Within HISS, missing O atom near the interface of amorphous Al2O3 with amorphous InGaZnO4 (1.5 Å into the amorphous InGaZnO4 from interface 1) (remark: one site in one model; a metastable level in HSE06; the glass itself may hold the carrier; a nearby site is lower; a lower state of another sort isn't counted; the carrier is trapped on other atoms nearby; a lower structure may be missing; the same calculation in HSE06 missed its lab check) is found to have a thermodynamic transition level ε(+2/+1) relative to the valence band maximum of amorphous InGaZnO4 of 3.46 eV. Within r²SCAN+rVV10, CoCp(CO)2 adsorbed on TiN(111), with a full layer of O in the places of the next N, and H on one O in three (coverage 1.08 per nm², intact) (remark: an idealized termination) is found to have a slab deformation energy of 0.05 eV, an E_def(adsorbate) of 0.02 eV, an interaction energy of the deformed adsorbate and surface of -1.03 eV and a non-local van der Waals contribution to the adsorption energy of -0.50 eV. Within RPBE, the Σ19(116)[1-10] symmetric tilt GB in bcc Nb (remark: the same calculation in r2SCAN missed its lab check) is found to have a grain boundary energy per unit area of 1.096 J m-2. polar orthorhombic (Pca21) ZrO2 with Zn on 3.12% of the cation sites and compensating vacancies on 1.56% of the O sites (stress-free, one quasi-random Zr31ZnO63 cell, uniform polarization reversal with the polar and spacer layers swapping roles) was studied in DFT (r2SCAN) (remark: the same calculation in r2SCAN+rVV10 missed its lab check; real films switch at far lower fields), where its intrinsic E_c from the steepest slope of the path (forward) equals 8.4 MV/cm and its intrinsic switching field from the maximum slope of the energy path, backward equals 6.2 MV/cm. Within ωB97M-V//ωB97X-D3(BJ), the gas-phase dissociation HfCl2(NMe2)⁺ → HfCl2 + NMe2⁺ (remark: not checked against measurements; a ground state's spin is unsure; the ion is taken intact, though it has a lower isomer) is found to have a dissociation energy D_0 of 5.95 eV. A Zn atom (neighbours O at 1.92, 2.04, 2.08 and 2.11 Å; nearest metal Zn at 2.76 Å; 1.85 Å from the defect) at an O vacancy (charge +1; the missing O was bonded to 4 Zn; nearest metals Zn at 1.8 Å, Zn at 1.9 Å, Zn at 2.0 Å, Zn at 3.0 Å and Zn at 3.3 Å) in amorphous mixed oxide of indium, gallium and zinc in the atomic proportions 1:1:4 was studied in HSE06 on r²SCAN geometries (remark: not checked against measurements; a learned potential made the glass; it may ionize in a larger cell; the isotropic part lacks core polarization; this form is never the stable one in HSE06), where its Fermi contact term a_iso for ⁶⁷Zn equals 32.6 MHz, its ⁶⁷Zn hyperfine principal value (smallest in magnitude) equals 28.8 MHz, its intermediate-magnitude principal value of the ⁶⁷Zn hyperfine tensor equals 31.6 MHz and its ⁶⁷Zn HFC tensor principal value of greatest magnitude equals 37.4 MHz. a free-standing (010) film of 4 cation layers cut from polar orthorhombic (Pca21) ZrO2 (polar axis c, in-plane lattice relaxed, with areas as cut, bare) was studied in one-shot HSE06 on r²SCAN+rVV10 orbitals and geometries (remark: this method missed its lab check; the k-mesh can miss a band edge), where its mean bulk-based ionization potential (IP) of the top and bottom surfaces equals 8.55 eV. Within RPBE at r²SCAN's lattice, a F_i-O_i pair in zinc-blende Si0.5Ge0.5 (an ordered alloy, charge -1, Cs symmetry) (remark: the defect has a further local mode, which wasn't calculated) is found to have an O–Si bond length at the defect (64-site supercell, single k-point) of 1.646 Å and a F–Si bond length at the defect (64-site supercell, single k-point) of 1.834 Å. an isolated neutral H–Hg atom pair (lowest electronic state found, head-on collision, by centre-of-mass energy) was studied in scalar-relativistic LDA (remark: not checked against measurements), where its distance of closest approach at 1 eV equals 1.295 Å, its distance of closest approach at 3 eV equals 1.174 Å, its distance of closest approach at 10 eV equals 0.982 Å, its distance of closest approach at 30 eV equals 0.776 Å, its distance of closest approach at 100 eV equals 0.556 Å and its distance of closest approach at 300 eV equals 0.3811 Å. N_i in GaInO4Zn (space group P2/m) (Ga and Zn ordered in rows, charge +3, C1 symmetry, local vibrational mode: the highest of 3 found about its light atoms, mainly a stretch of O-N) was studied in PBEsol at r²SCAN's lattice (remark: its lab check passed, but had no case like this; further local modes may be missing), where its ν_harm equals 1300 cm^-1. substitutional N on the O site in amorphous Ga-Zn-O (Ga:Zn = 1:1) (at an O site originally bonded to Ga at 1.80 Å, Zn at 1.85 Å, Zn at 1.96 Å, Fermi level at the conduction band minimum, against ½N2 and ½O2) was studied in DD-PBE0 (remark: a learned potential made the glass; not checked against measurements, and a related check on crystals missed; a single hole may be bound too weakly; one site in one model), where its E_form, charge state 0 equals 4.65 eV. Within rev-vdW-DF2, the band of the symmetric C-H stretch of CH3 bonded to Si (3 modes per cell) at the reacting site after the step Si-H* + SiMe3Cl → Si-SiMe3* + HCl on Si(100)-(2×1), with one H on each dimer atom (1.2 nm² cell) (remark: the product may have lower forms) is found to have an intensity-weighted ⟨ν̃_harm⟩ of 2927 cm^-1. the gas-phase dissociation AlHEt2 → AlHEt + C2H5 was studied in r²SCAN-D4//ωB97X-D3(BJ) (remark: not checked against measurements), where its bond strength (BDE, 0 K) equals 2.94 eV. Within r²SCAN-D4//ωB97X-D3(BJ), the protonolysis reaction NbF5(g) + HCl(g) → NbClF4(g) + HF(g) (remark: the same calculation in ωB97M-V missed its lab check on transition metals' reaction enthalpies) is found to have a heat of reaction ΔH at 298 K of 30.9 kJ mol⁻¹. Within HISS + transition-state theory with a kT/h prefactor, a Ge dangling bond, two Ge and one Si backbonds, near the SiO2/Si0.25Ge0.75(001) interface with relaxed Si0.25Ge0.75 (0.5 Å into the Si0.25Ge0.75 from interface 2, total charge 0, reaction: Ge-H → bare Ge + H in a nearby bond) (remark: one path at one site in one model; the same calculation in HSE06 missed its lab check) is found to have a log10 of the ZPE-corrected forward rate constant in s⁻¹ at 125 °C of -20.3 and a log10 of the ZPE-corrected forward rate constant in s⁻¹ at 400 °C of -6.5. Within scalar-relativistic LDA, an isolated neutral Si–Sc atom pair (lowest electronic state found, relative to the separate atoms) (remark: not checked against measurements) is found to have a two-body interaction energy at 0.15 Å separation of 10303.4 eV, a two-body interaction energy at 0.2 Å separation of 5897.0 eV, a two-body interaction energy at 0.25 Å separation of 3724.2 eV, a two-body interaction energy at 0.3 Å separation of 2553.9 eV, a two-body interaction energy at 0.35 Å separation of 1782.2 eV and a two-body interaction energy at 0.4 Å separation of 1251.2 eV. The reaction HfI4 → HfI3* + I* at a full inhibitor layer of 3-hexyne (bound by hexyne → C6H9* + ½ H2; 3.2 per nm²), less one molecule per cell, on Ru(0001) (clean surface) (1.57 nm² cell, gas at 10 Pa) was studied in transition-state theory on optB88-vdW//r²SCAN+rVV10 (remark: not checked against measurements; from a constrained structure, not a true saddle; other bonds change too; the inhibitors move aside, over an unknown barrier; the rate leaves out the wait in a deeper state, so may be far too fast; the top may be a constrained point on the way into the layer; with estimated vibrations), where its log10 of the net rate per site in s⁻¹ at 150 °C, for this reaction in the absence of competing ones equals 0.0, its log10 of the net rate per site in s⁻¹ at 250 °C, for this reaction in the absence of competing ones equals -2.1 and its log10 of the net rate per site in s⁻¹ at 350 °C, for this reaction in the absence of competing ones equals -4.0. substitutional O2 on the Se site in freestanding single-layer 1T-PtSe2 was studied in hybrid DFT (HSE06) (remark: the same atoms are lower as another defect; such values missed their lab check), where its acceptor ionization energy (-/0) equals 2.03 eV, its E_c − ε(-/0) equals -0.05 eV and its defect level ε(0/-1) with respect to the vacuum level equals -4.10 eV. Within hybrid DFT (HSE06), polar orthorhombic (Pca21) HfO2 with Lu on 12.5% of the cation sites and compensating vacancies on 3.12% of the O sites (stress-free, one quasi-random Hf28Lu4O62 cell) is found to have a mean static dielectric constant at fixed strain of 21.7, a static dielectric constant along the long a axis at fixed strain of 18.6, an ε_22^S (static) of 21.8 and an ε_c at fixed strain (static, polar axis) of 24.7. Vacancy-mediated Al diffusion on the Cu sublattice in fcc Cu (path: the lowest for long-range travel) was studied in RPBE (remark: a rival form or path lies close; the same calculation in PBEsol missed its lab check), where its migration volume (positive if pressure raises the barrier) equals 1.8 Å^3, its lowest slope of migration energy vs. tensile biaxial strain in the (111) plane among hop orientations equals -22 meV/%, its biaxial strain sensitivity of the activation energy for migration, (111) plane, tension positive, signed maximum over orientations equals -15 meV/%, its min. dE_m/dε over orientations (uniaxial stress ∥ [100], tensile ε > 0) equals -54 meV/% and its largest (most positive) strain coefficient of the migration energy among orientations, under uniaxial tension along [100] equals 23 meV/%. Within DFT (r2SCAN), beta-NbPd3 (space group Pmmn) (r2SCAN structure, axes c < a < b) is found to have a ρ₀λ product along a (constant mean free path approximation) of 9.73 ×10⁻¹⁶ Ω m², a ρ₀λ product along b (constant mean free path approximation) of 58.1 ×10⁻¹⁶ Ω m², a c-axis ρ₀λ figure of merit in the constant-mean-free-path approximation of 33.3 ×10⁻¹⁶ Ω m² and a ratio λ/⟨σ⟩ of mean free path to direction-averaged conductivity (constant λ) of 20.0 ×10⁻¹⁶ Ω m². Within CCSD(T)//ωB97X-D3(BJ), the gas-phase DEA reaction HfF3(NH2) + e⁻ → HfF2(NH2) + F⁻ (remark: not checked against measurements) is found to have a 0 K thermochemical limit for the reaction of 3.58 eV. the gas-phase dissociative ionization e⁻ + SiCl2(SMe) → SiCl(SMe) + Cl⁺ + 2 e⁻ was studied in CCSD(T)//ωB97X-D3(BJ) (remark: not checked against measurements), where its 0 K thermochemical limit for the reaction equals 15.66 eV. ordinary Si–Si bond in the vicinity of the Si(001)/SiO2 interface (0.2 Å into the amorphous SiO2 from interface 2, total charge 0, reaction: Si-Si + H2O → Si-OH + H-Si) was studied in HISS (remark: one path at one site in one model; the bonds that change differ from those named; an end point may not be fully relaxed; not checked against measurements), where its activation energy of the forward reaction equals 2.55 eV, its E_TS − E_FS equals 2.13 eV and its energy of the final state relative to the initial state equals 0.42 eV. Within CCSD(T)//ωB97X-D3(BJ), the gas-phase dissociative electron attachment e⁻ + GeEtCl → GeEt⁻ + Cl (remark: not checked against measurements) is found to have a 0 K thermochemical limit for the reaction of 3.24 eV. A Zn atom (bonded to 4 O; 3.77 Å from the defect) at an O vacancy (charge +2; the missing O was bonded to 1 Ga and 2 Zn; nearest metals Zn at 1.9 Å, Zn at 2.1 Å, Ga at 2.6 Å, Ga at 3.1 Å and Zn at 3.2 Å) in amorphous mixed oxide of indium, gallium and zinc in the atomic proportions 1:1:2 was studied in HSE06 on r²SCAN geometries (remark: such values missed their lab check; a learned potential made the glass), where its C_Q(⁶⁷Zn) equals 28.2 MHz. Within HSE06 on r²SCAN+rVV10 geometries, layered hexagonal phase of GaN with a lutetium cation fraction of 16.7%, constrained to stay flat (clamped to the wurtzite phase's (0001) plane at -1% biaxial strain, one quasi-random Ga40Lu8N48 cell) (remark: not checked against measurements) is found to have a relative energy (wurtzite film = 0) of 509.0 meV per formula unit. an isolated neutral Rb–Hf atom pair (lowest electronic state found, the interaction energy over the bare nuclei's repulsion) was studied in scalar-relativistic r²SCAN (remark: not checked against measurements), where its φ(r = 0.35 Å) equals 0.0827, its φ(r = 0.4 Å) equals 0.0646, its φ(r = 0.45 Å) equals 0.0513, its φ(r = 0.5 Å) equals 0.0409, its φ(r = 0.6 Å) equals 0.0257 and its φ(r = 0.7 Å) equals 0.0168. gaseous Te(OH) was studied in PBE0-D3(BJ), where its dipole moment equals 1.30 D, its HOMO level equals -6.22 eV, its calculated E_LUMO − E_HOMO equals 2.49 eV, its zero-point energy (ZPE) equals 33.0 kJ mol⁻¹, its standard-state entropy at 298 K equals 260 J/(mol K) and its strongest infrared absorption peak, harmonic wavenumber equals 3871 cm^-1. Within RPBE, an Si2=N• dangling bond near the Si3N4/polar Al0.25Ga0.75N interfaces (1.8 Å into the amorphous Si3N4 from interface 2, the N face, (000-1), of Al0.25Ga0.75N against Si3N4, total charge 0, reaction: among the atoms of N• + H2, a step that breaks N-H and N-H and forms N-Si, N-H and Si-H) (remark: one path at one site in one model; a more direct path may be much lower; not checked against measurements) is found to have a ΔE_TS vs. DB⁰ + H2(g) of 0.48 eV. Within r²SCAN+rVV10, a Ru monomer at a close-packed step on Mo(110) (remark: this method missed its lab check on metal adatoms; the slab's magnetism may be an artefact) is found to have an E_ads at the step foot (vs. free atom, negative = bound) of -6.469 eV. Within rev-vdW-DF2, substitutional defect S_Zr in an unsupported 1T-ZrS2 sheet one monolayer thick (remark: an unsure charge correction; such values missed their lab check) is found to have an ε(0/2+) − E_v of -0.33 eV, an E_c − ε(0/2+) of 1.47 eV and a defect level ε(+2/0) with respect to the vacuum level of -6.92 eV.